Relaxed structures from a DFT study of Cl on C's site at the C core of the basal 90° Shockley partial in SiC (P63mc)

They can include metastable forms and reference structures, such as a clean host or a free molecule. Learned potentials proposed many of the starting structures, and made any amorphous part.

The defect in the dipole's cell (C447ClSi448, charge -1), relaxed in r2SCAN:
896
Lattice="19.5527 -20.1928 -1.5565 17.7566 20.1928 1.5522 0 0 12.3107" pbc="T T T"
Si 8.993 -2.373 -0.165
C 8.898 -5.497 -0.054
C 17.563 -17.964 -0.024
Si 19.354 -17.343 -0.02
C 19.448 -15.447 -0.019
Si 15.936 -14.796 -0.016
Si 21.24 -14.816 -0.019
C 15.968 -12.906 -0.014
C 21.279 -12.914 -0.019
Si 14.206 -12.277 -0.013
Si 19.51 -12.286 -0.015
Si 24.851 -12.313 -0.019
C 14.206 -10.405 -0.012
C 19.52 -10.393 -0.013
C 24.866 -10.397 -0.015
Si 12.432 -9.795 -0.014
Si 17.744 -9.765 -0.011
Si 23.085 -9.756 -0.013
Si 28.431 -9.765 -0.016
C 12.419 -7.925 -0.018
C 17.724 -7.873 -0.008
C 23.078 -7.843 -0.009
C 28.442 -7.833 -0.01
Si 8.889 -7.349 -0.031
Si 14.178 -7.286 -0.01
Si 19.493 -7.241 -0.008
Si 24.859 -7.199 -0.009
Si 30.233 -7.209 -0.019
C 14.143 -5.412 -0.006
C 19.442 -5.351 -0.005
C 24.831 -5.285 -0.003
C 30.259 -5.29 -0.023
Si 10.66 -4.889 -0.01
Si 5.398 -4.83 -0.043
Si 15.885 -4.75 -0.003
Si 21.206 -4.706 -0.007
Si 32.079 -4.691 -0.016
Si 26.619 -4.619 0.03
C 10.667 -3.061 0.008
C 5.469 -2.932 -0.05
C 15.793 -2.861 0.003
C 21.093 -2.81 -0.009
C 32.158 -2.785 -0.022
Si 14.01 -2.256 0.007
Si 3.753 -2.237 -0.02
Si 19.274 -2.197 -0.002
Si 24.644 -2.115 0.012
Si 30.371 -2.109 -0.033
C 13.825 -0.37 0.02
C 3.902 -0.334 -0.02
C 19.066 -0.312 0.001
C 35.994 -0.304 -0.015
C 26.564 -2.684 0.09
Si 12.032 0.223 0.065
Si 27.167 0.538 0.369
Si 9.497 0.175 1.333
C 8.117 -2.996 1.41
Si 25.078 0.537 1.404
C 8.967 2.067 1.432
C 20.205 -17.978 1.517
Si 22.005 -17.339 1.534
C 16.8 -15.432 1.521
C 22.11 -15.449 1.516
Si 23.917 -14.854 1.525
Si 18.581 -14.808 1.521
C 13.324 -12.884 1.526
C 18.621 -12.91 1.522
C 23.951 -12.935 1.52
Si 16.856 -12.282 1.524
Si 22.178 -12.295 1.522
C 11.55 -10.413 1.527
C 16.861 -10.398 1.526
C 22.191 -10.391 1.525
C 27.539 -10.41 1.522
Si 9.775 -9.808 1.524
Si 15.086 -9.778 1.528
Si 20.41 -9.761 1.527
Si 25.76 -9.756 1.524
C 9.77 -7.945 1.513
C 15.068 -7.896 1.529
C 20.393 -7.86 1.53
C 25.763 -7.831 1.529
Si 11.54 -7.334 1.526
Si 16.828 -7.257 1.531
Si 22.169 -7.225 1.53
Si 27.549 -7.19 1.533
C 11.528 -5.482 1.53
C 6.268 -5.433 1.51
C 16.78 -5.373 1.536
C 22.122 -5.33 1.532
C 27.557 -5.268 1.545
Si 8.064 -4.869 1.477
Si 13.259 -4.794 1.534
Si 18.533 -4.726 1.535
Si 23.895 -4.676 1.534
Si 29.383 -4.658 1.53
C 2.884 -2.869 1.525
C 13.203 -2.91 1.545
C 18.423 -2.833 1.538
C 23.779 -2.781 1.536
C 29.452 -2.76 1.529
Si 6.374 -2.567 1.488
Si 11.438 -2.323 1.543
Si 16.62 -2.218 1.547
Si 21.943 -2.174 1.535
Si 33.112 -2.174 1.521
Cl 6.639 -0.391 1.457
C 1.324 -0.315 1.54
C 21.697 -0.292 1.532
C 33.349 -0.282 1.494
Si 19.898 0.329 1.544
Si 35.15 0.337 1.517
Si 29.92 0.394 1.52
C 3.334 2.204 1.544
C 19.727 2.222 1.545
Si 10.749 2.74 1.526
Si 5.171 2.811 1.537
Si 21.469 2.867 1.541
Si 31.851 2.893 1.539
C 5.239 4.705 1.528
C 10.685 4.65 1.537
C 16.068 4.71 1.545
C 21.396 4.752 1.545
C 31.916 4.779 1.539
Si 7.053 5.293 1.519
Si 12.465 5.307 1.543
Si 17.836 5.354 1.544
Si 28.423 5.458 1.546
C 7.076 7.225 1.529
C 12.442 7.222 1.542
C 17.798 7.251 1.543
C 23.118 7.286 1.547
C 28.424 7.322 1.542
Si 10.652 7.848 1.54
Si 16.011 7.867 1.543
Si 21.341 7.89 1.544
Si 26.65 7.917 1.548
C 10.657 9.77 1.541
C 16.006 9.763 1.542
C 21.33 9.769 1.541
C 26.644 9.777 1.539
Si 14.227 10.399 1.543
Si 19.557 10.397 1.541
Si 24.869 10.387 1.539
C 14.25 12.307 1.544
C 19.571 12.287 1.539
C 24.869 12.257 1.533
Si 16.038 12.929 1.542
Si 21.346 12.898 1.535
C 16.093 14.823 1.543
C 21.383 14.779 1.532
Si 17.888 15.451 1.541
C 17.997 17.347 1.543
Si 16.247 17.995 1.543
Si 27.66 -2.094 1.605
C 11.273 -0.44 1.572
C 16.405 -0.333 1.563
Si 3.12 0.319 1.556
Si 14.577 0.277 1.593
C 14.385 2.172 1.558
C 30.076 2.288 1.555
C 24.908 2.388 1.551
Si 16.153 2.817 1.551
Si 26.659 2.992 1.6
C 26.662 4.848 1.572
Si 23.146 5.406 1.551
C 28.151 -0.24 1.735
C 8.838 -0.566 2.81
Si 8.892 -7.34 3.049
C 8.9 -5.485 3.031
Si 8.926 -2.332 2.984
Si 24.685 -2.119 3.044
C 24.412 -0.236 3.001
C 30.812 -0.25 3.01
Si 32.555 0.36 3.046
C 6.099 2.194 3.028
Si 7.95 2.715 2.982
C 7.96 4.645 3.038
C 17.56 -17.963 3.057
Si 19.357 -17.338 3.059
C 19.444 -15.444 3.06
Si 15.946 -14.782 3.061
Si 21.237 -14.821 3.059
C 15.975 -12.898 3.064
C 21.278 -12.915 3.06
Si 14.208 -12.279 3.066
Si 19.51 -12.286 3.062
Si 24.854 -12.312 3.057
C 14.208 -10.407 3.067
C 19.519 -10.393 3.066
C 24.866 -10.395 3.062
Si 12.435 -9.799 3.066
Si 17.743 -9.767 3.067
Si 23.085 -9.755 3.064
Si 28.431 -9.763 3.064
C 12.424 -7.934 3.064
C 17.722 -7.874 3.07
C 23.078 -7.843 3.068
C 28.442 -7.832 3.073
Si 14.179 -7.287 3.068
Si 19.491 -7.241 3.07
Si 24.86 -7.2 3.068
Si 30.233 -7.208 3.074
C 14.144 -5.413 3.072
C 19.44 -5.352 3.073
C 24.833 -5.288 3.069
C 30.261 -5.291 3.081
Si 10.657 -4.855 3.061
Si 5.414 -4.814 3.07
Si 15.883 -4.748 3.076
Si 21.203 -4.707 3.071
Si 32.085 -4.699 3.07
Si 26.622 -4.622 3.074
C 10.652 -3.002 3.074
C 5.51 -2.913 3.063
C 15.786 -2.857 3.085
C 21.086 -2.815 3.072
C 32.178 -2.804 3.072
C 26.572 -2.688 3.077
Si 13.995 -2.251 3.097
Si 3.782 -2.227 3.063
Si 19.27 -2.199 3.078
Si 30.409 -2.113 3.066
C 3.951 -0.352 3.076
C 19.053 -0.315 3.076
C 35.986 -0.302 3.066
Si 0.491 0.326 3.087
Si 17.253 0.309 3.092
Si 22.556 0.361 3.05
C 11.657 2.105 3.1
C 17.073 2.203 3.087
C 22.354 2.248 3.082
C 32.7 2.254 3.071
C 27.521 2.378 3.146
Si 13.446 2.768 3.098
Si 18.825 2.843 3.082
Si 24.069 2.931 3.101
Si 34.476 2.871 3.069
Si 29.272 2.999 3.09
C 13.376 4.673 3.085
C 18.741 4.731 3.082
C 24.029 4.803 3.1
C 29.296 4.851 3.08
Si 9.756 5.275 3.075
Si 15.153 5.329 3.084
Si 20.499 5.375 3.083
Si 25.781 5.447 3.106
Si 31.067 5.435 3.078
C 9.76 7.207 3.078
C 15.121 7.236 3.082
C 20.463 7.265 3.082
C 25.769 7.313 3.09
Si 7.976 7.856 3.072
Si 13.331 7.856 3.083
Si 18.682 7.879 3.081
Si 23.994 7.907 3.085
Si 29.31 7.917 3.081
C 13.331 9.765 3.082
C 18.672 9.767 3.08
C 23.985 9.774 3.079
Si 11.551 10.415 3.081
Si 16.897 10.399 3.081
Si 22.213 10.396 3.079
C 11.568 12.341 3.083
C 16.918 12.297 3.08
C 22.222 12.28 3.075
Si 13.365 12.949 3.081
Si 18.699 12.92 3.079
Si 23.998 12.878 3.071
C 13.41 14.85 3.081
C 18.752 14.809 3.079
Si 20.536 15.431 3.074
Si 15.219 15.467 3.081
C 15.322 17.365 3.08
Si 18.902 17.984 3.085
C 13.719 -0.373 3.155
Si 11.809 0.195 3.212
Si 27.871 0.565 3.44
Si 5.52 0.518 3.641
Si 8.45 0.197 4.357
C 8.099 -3.014 4.524
Si 29.963 0.54 4.468
C 8.802 2.09 4.534
C 20.2 -17.975 4.604
Si 21.997 -17.331 4.594
C 16.797 -15.433 4.6
C 22.107 -15.441 4.604
Si 18.578 -14.807 4.599
Si 23.913 -14.843 4.587
C 13.321 -12.891 4.605
C 18.62 -12.91 4.602
C 23.949 -12.928 4.596
Si 16.856 -12.281 4.604
Si 22.176 -12.291 4.599
C 11.551 -10.413 4.605
C 16.86 -10.398 4.606
C 22.19 -10.389 4.603
C 27.538 -10.409 4.6
Si 9.776 -9.81 4.6
Si 15.086 -9.776 4.606
Si 20.409 -9.759 4.604
Si 25.76 -9.753 4.601
C 9.771 -7.949 4.589
C 15.066 -7.894 4.609
C 20.395 -7.858 4.608
C 25.761 -7.828 4.607
Si 11.538 -7.333 4.599
Si 16.827 -7.257 4.61
Si 22.172 -7.222 4.607
Si 27.544 -7.18 4.612
C 6.269 -5.453 4.594
C 11.525 -5.479 4.601
C 16.779 -5.373 4.615
C 22.129 -5.324 4.609
C 27.534 -5.244 4.624
Si 8.045 -4.862 4.568
Si 13.261 -4.803 4.615
Si 18.532 -4.726 4.613
Si 23.906 -4.668 4.607
Si 29.338 -4.607 4.606
C 2.894 -2.859 4.604
C 13.207 -2.925 4.631
C 18.421 -2.834 4.617
C 23.813 -2.765 4.599
C 29.334 -2.632 4.601
Si 11.438 -2.38 4.649
Si 6.429 -2.273 4.601
Si 16.621 -2.218 4.624
Si 21.954 -2.172 4.604
Si 33.123 -2.175 4.602
C 1.347 -0.311 4.63
C 16.418 -0.333 4.633
C 21.698 -0.292 4.581
C 33.349 -0.283 4.6
Si 19.896 0.328 4.605
Si 35.147 0.338 4.608
Si 25.118 0.388 4.6
C 3.288 2.247 4.626
C 14.401 2.176 4.632
C 19.722 2.221 4.619
C 24.956 2.286 4.632
C 30.134 2.39 4.618
Si 5.163 2.722 4.634
Si 10.677 2.678 4.614
Si 16.16 2.821 4.626
Si 21.462 2.867 4.618
Si 31.884 2.936 4.612
C 10.659 4.619 4.618
C 5.246 4.686 4.618
C 16.073 4.713 4.622
C 21.393 4.753 4.621
C 26.66 4.835 4.648
C 31.936 4.808 4.615
Si 7.054 5.285 4.593
Si 12.45 5.29 4.621
Si 17.839 5.356 4.621
Si 23.139 5.419 4.627
Si 28.424 5.447 4.629
C 7.078 7.223 4.607
C 12.437 7.213 4.62
C 17.799 7.252 4.62
C 23.114 7.294 4.623
C 28.425 7.315 4.623
Si 10.651 7.851 4.616
Si 16.012 7.868 4.62
Si 21.339 7.894 4.62
Si 26.651 7.916 4.626
C 10.657 9.772 4.619
C 16.007 9.764 4.619
C 21.329 9.772 4.617
C 26.644 9.775 4.617
Si 14.228 10.402 4.619
Si 19.558 10.4 4.618
Si 24.871 10.389 4.616
C 14.25 12.31 4.62
C 19.574 12.291 4.617
C 24.872 12.261 4.609
Si 16.039 12.93 4.619
Si 21.349 12.904 4.616
C 16.094 14.824 4.619
C 21.393 14.789 4.614
Si 17.89 15.454 4.619
C 17.999 17.35 4.622
Si 16.247 17.997 4.622
Si 27.38 -2.065 4.672
C 6.678 -0.421 4.712
Si 14.604 0.281 4.652
Si 3.199 0.352 4.659
Si 26.666 2.974 4.674
C 26.893 -0.232 4.798
C 11.051 -0.556 4.891
C 9.512 -0.549 5.644
Si 8.995 -2.377 6.01
C 17.557 -17.963 6.134
Si 19.347 -17.339 6.135
C 19.444 -15.443 6.138
Si 15.935 -14.796 6.139
Si 21.235 -14.809 6.136
C 15.968 -12.906 6.141
C 21.276 -12.909 6.14
Si 14.206 -12.277 6.142
Si 19.508 -12.283 6.14
Si 24.85 -12.306 6.132
C 14.206 -10.405 6.144
C 19.519 -10.391 6.143
C 24.865 -10.393 6.14
Si 12.432 -9.795 6.145
Si 17.743 -9.764 6.144
Si 23.084 -9.753 6.141
Si 28.431 -9.764 6.139
C 12.419 -7.925 6.145
C 17.723 -7.872 6.147
C 23.077 -7.842 6.146
C 28.442 -7.832 6.146
Si 8.89 -7.355 6.125
Si 14.177 -7.286 6.149
Si 19.493 -7.24 6.147
Si 24.859 -7.198 6.146
Si 30.233 -7.208 6.137
C 8.899 -5.511 6.104
C 30.259 -5.29 6.132
Si 10.656 -4.894 6.149
Si 5.416 -4.798 6.129
Si 21.206 -4.705 6.148
Si 32.078 -4.691 6.139
C 5.502 -2.914 6.117
C 21.093 -2.81 6.146
C 32.157 -2.786 6.132
Si 3.795 -2.225 6.149
Si 30.37 -2.109 6.122
C 24.235 -0.261 6.104
C 35.994 -0.303 6.139
C 30.631 -0.217 6.074
Si 0.484 0.328 6.149
Si 22.492 0.352 6.13
Si 32.485 0.371 6.116
C 32.687 2.256 6.149
Si 7.952 2.729 6.109
Si 34.469 2.869 6.149
C 7.958 4.652 6.134
Si 9.756 5.28 6.148
Si 7.975 7.859 6.147
C 14.141 -5.411 6.157
C 19.442 -5.35 6.15
C 24.831 -5.285 6.152
Si 15.883 -4.749 6.156
Si 26.619 -4.619 6.185
C 10.67 -3.068 6.172
C 15.789 -2.859 6.166
C 26.564 -2.684 6.245
Si 14.004 -2.255 6.173
Si 19.273 -2.197 6.154
Si 24.644 -2.115 6.167
C 13.805 -0.369 6.2
C 4.043 -0.342 6.215
C 19.065 -0.312 6.157
Si 5.928 0.269 6.249
Si 17.249 0.31 6.172
C 11.694 2.115 6.159
C 6.111 2.164 6.201
C 17.072 2.204 6.167
C 22.346 2.248 6.152
C 27.51 2.355 6.225
Si 13.464 2.789 6.162
Si 18.826 2.841 6.161
Si 24.064 2.936 6.154
Si 29.264 2.947 6.173
C 13.384 4.686 6.161
C 18.742 4.73 6.161
C 24.027 4.805 6.158
C 29.29 4.82 6.166
Si 15.158 5.335 6.16
Si 20.5 5.375 6.16
Si 25.781 5.444 6.18
Si 31.061 5.424 6.156
C 9.759 7.211 6.155
C 15.124 7.239 6.159
C 20.464 7.265 6.159
C 25.769 7.311 6.167
Si 13.333 7.856 6.157
Si 18.682 7.879 6.159
Si 23.994 7.906 6.162
Si 29.31 7.918 6.159
C 13.333 9.763 6.157
C 18.673 9.767 6.157
C 23.985 9.773 6.155
Si 11.554 10.411 6.158
Si 16.898 10.399 6.158
Si 22.213 10.395 6.156
C 11.574 12.33 6.161
C 16.919 12.298 6.158
C 22.221 12.276 6.153
Si 13.367 12.946 6.161
Si 18.7 12.922 6.157
Si 23.997 12.873 6.151
C 13.415 14.846 6.163
C 18.754 14.811 6.156
Si 20.539 15.441 6.156
Si 15.222 15.466 6.159
C 15.328 17.362 6.16
Si 18.911 17.995 6.163
Si 12.005 0.219 6.261
Si 27.167 0.538 6.525
Si 9.432 0.203 7.415
C 8.079 -3.032 7.541
Si 8.037 -4.875 7.621
C 33.343 -0.282 7.647
Si 25.078 0.536 7.559
C 8.974 2.095 7.593
C 20.207 -17.975 7.671
Si 22.013 -17.346 7.664
C 22.106 -15.452 7.673
C 16.799 -15.432 7.678
Si 18.578 -14.806 7.676
Si 23.907 -14.834 7.661
C 13.324 -12.884 7.682
C 18.619 -12.909 7.679
C 23.947 -12.926 7.673
Si 16.855 -12.281 7.68
Si 22.174 -12.288 7.677
C 11.55 -10.414 7.684
C 16.86 -10.398 7.682
C 22.19 -10.388 7.681
C 27.539 -10.409 7.678
Si 9.775 -9.808 7.681
Si 15.086 -9.778 7.684
Si 20.408 -9.759 7.682
Si 25.76 -9.754 7.679
C 9.769 -7.945 7.672
C 15.068 -7.896 7.686
C 20.393 -7.86 7.685
C 25.763 -7.83 7.684
Si 11.536 -7.329 7.688
Si 16.829 -7.257 7.687
Si 22.17 -7.225 7.685
Si 27.549 -7.189 7.689
C 6.26 -5.454 7.666
C 11.519 -5.471 7.697
C 16.781 -5.373 7.693
C 22.123 -5.329 7.687
C 27.557 -5.268 7.701
Si 13.251 -4.789 7.694
Si 18.534 -4.726 7.691
Si 23.895 -4.675 7.689
Si 29.383 -4.657 7.685
C 2.883 -2.873 7.676
C 13.183 -2.901 7.712
C 18.423 -2.833 7.694
C 23.78 -2.781 7.691
C 29.451 -2.76 7.685
Si 6.383 -2.344 7.668
Si 11.411 -2.312 7.704
Si 16.622 -2.217 7.704
Si 21.944 -2.174 7.689
Si 33.11 -2.174 7.674
C 1.325 -0.315 7.686
C 16.407 -0.331 7.721
C 21.699 -0.291 7.687
Si 3.13 0.315 7.689
Si 19.901 0.329 7.698
Si 35.141 0.339 7.664
Si 29.919 0.394 7.676
C 3.332 2.21 7.683
C 14.388 2.177 7.715
C 19.728 2.222 7.699
C 30.076 2.288 7.71
C 24.908 2.388 7.706
Si 5.175 2.815 7.682
Si 10.755 2.753 7.685
Si 16.156 2.821 7.706
Si 21.469 2.867 7.696
Si 31.851 2.893 7.694
C 5.238 4.712 7.686
C 10.689 4.659 7.693
C 16.07 4.713 7.701
C 21.396 4.752 7.7
C 26.662 4.848 7.727
C 31.916 4.779 7.695
Si 7.05 5.306 7.664
Si 12.468 5.312 7.699
Si 17.838 5.356 7.699
Si 23.146 5.406 7.706
Si 28.424 5.458 7.701
C 7.074 7.232 7.684
C 12.444 7.225 7.698
C 17.799 7.252 7.698
C 23.119 7.285 7.701
C 28.425 7.322 7.697
Si 10.652 7.85 7.695
Si 16.012 7.869 7.698
Si 21.342 7.89 7.698
Si 26.651 7.916 7.703
C 10.657 9.771 7.697
C 16.007 9.764 7.697
C 21.33 9.768 7.695
C 26.644 9.776 7.695
Si 14.228 10.4 7.698
Si 19.558 10.399 7.696
Si 24.869 10.386 7.694
C 14.251 12.307 7.699
C 19.574 12.29 7.694
C 24.869 12.253 7.688
Si 16.039 12.929 7.697
Si 21.35 12.905 7.692
C 16.094 14.823 7.697
C 21.394 14.786 7.689
Si 17.889 15.452 7.695
C 17.999 17.346 7.696
Si 16.25 17.996 7.696
Si 27.66 -2.094 7.761
C 11.189 -0.425 7.796
Si 14.584 0.284 7.751
Si 26.659 2.992 7.756
C 6.762 -0.519 7.899
C 28.15 -0.24 7.891
C 8.287 -0.529 8.665
Si 8.815 -2.353 9.081
Si 7.934 2.717 9.127
C 17.561 -17.964 9.213
Si 19.355 -17.338 9.213
C 19.443 -15.445 9.215
Si 15.945 -14.782 9.218
Si 21.234 -14.819 9.213
C 15.974 -12.897 9.22
C 21.278 -12.915 9.216
Si 14.207 -12.279 9.222
Si 19.509 -12.286 9.218
Si 24.852 -12.311 9.212
C 14.208 -10.407 9.223
C 19.52 -10.394 9.221
C 24.867 -10.396 9.218
Si 12.434 -9.797 9.222
Si 17.743 -9.767 9.222
Si 23.085 -9.754 9.22
Si 28.431 -9.764 9.22
C 12.424 -7.931 9.22
C 17.724 -7.875 9.225
C 23.078 -7.843 9.223
C 28.441 -7.832 9.229
Si 8.887 -7.338 9.205
Si 14.179 -7.286 9.223
Si 19.492 -7.241 9.225
Si 24.86 -7.2 9.223
Si 30.233 -7.208 9.229
C 8.883 -5.48 9.186
C 14.143 -5.41 9.227
C 19.441 -5.352 9.228
C 24.834 -5.288 9.224
C 30.261 -5.291 9.236
Si 5.408 -4.815 9.208
Si 10.626 -4.833 9.215
Si 15.883 -4.747 9.232
Si 21.205 -4.708 9.227
Si 32.085 -4.699 9.225
Si 26.622 -4.621 9.23
C 5.487 -2.939 9.21
C 10.581 -2.943 9.231
C 15.784 -2.855 9.241
C 21.088 -2.815 9.227
C 32.177 -2.804 9.228
C 26.572 -2.688 9.233
Si 3.774 -2.241 9.209
Si 19.273 -2.198 9.232
Si 24.685 -2.119 9.199
Si 30.408 -2.113 9.221
C 3.945 -0.341 9.229
C 19.059 -0.314 9.23
C 30.811 -0.25 9.166
C 35.971 -0.302 9.212
C 24.412 -0.236 9.156
Si 0.464 0.328 9.214
Si 5.747 0.254 9.232
Si 17.262 0.312 9.245
Si 22.557 0.361 9.205
Si 32.553 0.36 9.201
C 6.048 2.142 9.207
C 17.077 2.205 9.241
C 22.354 2.248 9.237
C 32.699 2.254 9.227
Si 18.828 2.845 9.236
Si 34.473 2.872 9.225
Si 29.271 2.998 9.245
C 7.948 4.642 9.187
C 13.379 4.68 9.241
C 18.743 4.732 9.237
C 29.296 4.85 9.236
Si 9.754 5.274 9.225
Si 15.156 5.334 9.24
Si 20.501 5.376 9.238
Si 31.067 5.435 9.234
C 9.756 7.206 9.232
C 15.122 7.238 9.238
C 20.464 7.265 9.237
C 25.769 7.312 9.246
Si 7.974 7.859 9.226
Si 13.331 7.857 9.238
Si 18.683 7.879 9.236
Si 23.994 7.906 9.24
Si 29.31 7.917 9.237
C 13.331 9.765 9.238
C 18.673 9.767 9.234
C 23.984 9.772 9.234
Si 11.551 10.415 9.237
Si 16.897 10.399 9.236
Si 22.212 10.393 9.233
C 11.567 12.341 9.239
C 16.918 12.297 9.235
C 22.219 12.273 9.23
Si 13.365 12.949 9.236
Si 18.699 12.919 9.233
Si 23.993 12.872 9.225
C 13.409 14.849 9.236
C 18.752 14.807 9.233
Si 20.537 15.43 9.228
Si 15.218 15.466 9.234
C 15.319 17.364 9.232
Si 18.905 17.983 9.232
Si 13.993 -2.248 9.253
C 13.724 -0.366 9.311
C 11.67 2.119 9.258
C 27.521 2.377 9.302
Si 13.457 2.78 9.255
Si 24.069 2.931 9.256
C 24.029 4.803 9.255
Si 25.781 5.446 9.261
Si 11.841 0.218 9.375
Si 27.871 0.565 9.596
Si 8.334 0.213 10.483
Si 29.963 0.54 10.624
C 23.949 -12.932 10.75
C 9.769 -7.944 10.744
Si 11.535 -7.325 10.749
C 6.26 -5.462 10.743
C 11.517 -5.463 10.745
Si 8.025 -4.861 10.719
C 8.054 -2.997 10.675
Si 6.368 -2.296 10.735
C 21.699 -0.292 10.737
Si 3.079 0.316 10.743
C 8.784 2.076 10.668
Si 5.16 2.821 10.735
Si 7.058 5.289 10.746
C 20.214 -17.977 10.75
Si 22.019 -17.351 10.752
C 22.109 -15.457 10.75
C 16.797 -15.434 10.755
Si 18.579 -14.809 10.756
Si 23.91 -14.842 10.751
C 13.32 -12.891 10.761
C 18.62 -12.911 10.757
Si 16.856 -12.282 10.759
Si 22.175 -12.291 10.754
C 11.55 -10.413 10.76
C 16.861 -10.398 10.762
C 22.191 -10.39 10.758
C 27.538 -10.412 10.755
Si 9.775 -9.807 10.756
Si 15.087 -9.777 10.761
Si 20.41 -9.759 10.76
Si 25.76 -9.755 10.758
C 15.068 -7.895 10.762
C 20.395 -7.858 10.763
C 25.761 -7.83 10.763
Si 16.829 -7.257 10.764
Si 22.172 -7.222 10.763
Si 27.544 -7.181 10.768
C 16.781 -5.373 10.768
C 22.129 -5.324 10.765
C 27.534 -5.245 10.779
Si 13.257 -4.799 10.766
Si 18.534 -4.726 10.768
Si 23.906 -4.668 10.762
Si 29.338 -4.607 10.762
C 2.875 -2.867 10.751
C 13.193 -2.921 10.778
C 18.424 -2.834 10.771
C 23.814 -2.765 10.754
C 29.334 -2.632 10.757
Si 11.423 -2.363 10.797
Si 16.627 -2.217 10.777
Si 21.955 -2.172 10.76
Si 33.122 -2.175 10.758
Si 27.38 -2.065 10.827
C 6.545 -0.401 10.776
C 1.296 -0.315 10.757
C 16.431 -0.331 10.782
C 33.349 -0.283 10.756
Si 14.625 0.286 10.8
Si 19.898 0.329 10.76
Si 35.145 0.338 10.762
Si 25.118 0.387 10.755
C 3.328 2.204 10.759
C 14.409 2.18 10.785
C 19.723 2.222 10.775
C 24.955 2.286 10.788
C 30.133 2.39 10.774
Si 10.683 2.677 10.767
Si 16.166 2.825 10.781
Si 21.463 2.867 10.774
Si 31.883 2.936 10.768
Si 26.665 2.974 10.829
C 10.651 4.614 10.772
C 5.238 4.71 10.756
C 16.075 4.715 10.778
C 21.394 4.753 10.776
C 26.66 4.834 10.803
C 31.935 4.808 10.771
Si 12.449 5.29 10.776
Si 17.841 5.357 10.776
Si 23.14 5.419 10.782
Si 28.423 5.447 10.785
C 7.077 7.22 10.762
C 12.434 7.212 10.775
C 17.8 7.253 10.775
C 23.115 7.293 10.779
C 28.424 7.314 10.778
Si 10.648 7.848 10.773
Si 16.013 7.869 10.775
Si 21.339 7.893 10.776
Si 26.651 7.915 10.782
C 10.656 9.769 10.775
C 16.007 9.765 10.775
C 21.328 9.769 10.773
C 26.644 9.775 10.773
Si 14.228 10.402 10.775
Si 19.556 10.398 10.774
Si 24.87 10.386 10.771
C 14.25 12.31 10.775
C 19.571 12.287 10.773
C 24.87 12.256 10.764
Si 16.038 12.929 10.774
Si 21.346 12.899 10.769
C 16.091 14.823 10.773
C 21.387 14.778 10.767
Si 17.886 15.451 10.77
C 17.992 17.347 10.769
Si 16.241 17.995 10.771
C 11.031 -0.536 11.007
C 26.892 -0.233 10.954
C 9.477 -0.555 11.717
Si 5.603 0.366 12.095
C 30.633 -0.217 12.23
C 24.234 -0.261 12.26
Si 0.477 0.326 12.31
Si 17.252 0.31 12.327
Si 22.492 0.352 12.286
Si 32.487 0.371 12.274
C 11.699 2.116 12.304
C 6.031 2.164 12.287
C 17.073 2.203 12.323
C 22.345 2.248 12.308
C 32.688 2.256 12.305
Si 7.942 2.694 12.259
Si 13.468 2.791 12.315
Si 18.826 2.841 12.317
Si 24.064 2.936 12.31
Si 29.263 2.947 12.328
Si 34.471 2.868 12.306
C 7.946 4.626 12.287
C 13.384 4.686 12.315
C 18.742 4.73 12.316
C 24.026 4.805 12.314
C 29.289 4.82 12.322
Si 9.751 5.269 12.307
Si 15.159 5.336 12.315
Si 20.5 5.374 12.316
Si 25.781 5.444 12.335
Si 31.06 5.424 12.312
C 9.755 7.203 12.31
C 15.124 7.239 12.314
C 20.464 7.264 12.315
C 25.768 7.311 12.322
Si 7.974 7.857 12.306
Si 13.331 7.854 12.313
Si 18.682 7.878 12.315
Si 23.994 7.906 12.318
Si 29.309 7.919 12.314
C 13.333 9.762 12.313
C 18.672 9.766 12.313
C 23.985 9.773 12.312
Si 11.553 10.41 12.314
Si 16.897 10.398 12.314
Si 22.212 10.392 12.311
C 11.573 12.33 12.316
C 16.917 12.297 12.313
C 22.218 12.271 12.308
Si 13.367 12.946 12.316
Si 18.697 12.919 12.311
Si 23.994 12.866 12.302
C 13.415 14.846 12.318
C 18.748 14.808 12.31
Si 20.531 15.43 12.302
Si 15.221 15.465 12.314
C 15.328 17.363 12.315
Si 18.892 17.981 12.308
C 27.51 2.355 12.381
